A surface Ru atom (bonded to 9 Ru, and to C of the adsorbate; level with the adsorbate-free surface's top heavy atom; one of 3 alike) beside reacted AlMe2(OiPr) (split into C4H10AlO (on Ru) and CH3 (on Ru)) on bare Ru(0001) (coverage 0.99 per nm²) was studied in r²SCAN ΔSCF on r²SCAN+rVV10 geometries (remark: its lab check passed, but had no case like this; other products may be lower), where its Ru 3d5/2 core-electron binding energy (CEBE) from E_F on a scale anchored to one measured line equals 279.78 eV, its E_B(Ru 3d5/2) − E_B(substrate Ru 3d5/2) equals -0.22 eV, its Ru 3d5/2 BE shift from the substrate line (initial-state part only) equals -0.17 eV and its final-state contribution to the Ru 3d5/2 core-level shift relative to the substrate peak equals -0.05 eV.